DFT results

* hexagonal gallium nitride, boron atom occupying a gallium lattice site complexed with a beryllium interstitial defect (B_Ga–Be_i), charge +1, spin 1/2, about Cs symmetry, nucleus: Ga with 4 N at 1.91 to 2.11 Å and 1 Be at 2.54 Å, 3.45 Å from the atom with the most spin, mean of 2 alike: DD-PBE0 on HSE06 geometries (remark: this charge is never the stable one; the isotropic part lacks core polarization) Fermi contact term for ⁶⁹Ga 28.0 MHz, anisotropic part (A∥ − a_iso)/2 of the ⁶⁹Ga hyperfine interaction 1.87 MHz
* beta-gallium oxide, chlorine atom occupying an oxygen lattice site complexed with a lithium atom occupying a gallium lattice site (Cl_O–Li_Ga), charge 0, spin 1/2, on the Ga site with 4 O at a mean 1.84 Å and the O site with 3 Ga at a mean 1.91 Å, about C1 symmetry, nucleus: Ga with 4 O at 1.83 to 1.86 Å, 3.22 Å from the atom with the most spin: HSE06 (remark: the isotropic part lacks core polarization) Fermi contact term for ⁶⁹Ga -18.6 MHz, anisotropic part (A∥ − a_iso)/2 of the ⁶⁹Ga hyperfine interaction 0.57 MHz
* zinc-blende gallium arsenide (space group F-43m), oxygen atom occupying an arsenic lattice site complexed with a tin atom occupying a gallium lattice site (O_As–Sn_Ga), charge +1, spin 1/2, about C3v symmetry, nucleus: Ga with 4 As at 2.44 to 2.47 Å, 4.15 Å from the atom with the most spin, mean of 3 alike: DD-PBE0 on HSE06 geometries (remark: this charge is never the stable one; the isotropic part lacks core polarization) Fermi contact term for ⁶⁹Ga 21.8 MHz, anisotropic part (A∥ − a_iso)/2 of the ⁶⁹Ga hyperfine interaction 6.45 MHz
* cubic gallium phosphide, tellurium atom occupying a phosphorus lattice site complexed with a phosphorus vacancy defect (Te_P–Vac_P), charge +1, spin 1/2, about C1 symmetry, nucleus: Ga with 3 P at 2.37 to 2.38 Å, with the most spin: HSE06 (remark: this charge is never the stable one; the isotropic part lacks core polarization) Fermi contact term for ⁶⁹Ga 1672 MHz, anisotropic part (A∥ − a_iso)/2 of the ⁶⁹Ga hyperfine interaction 74.5 MHz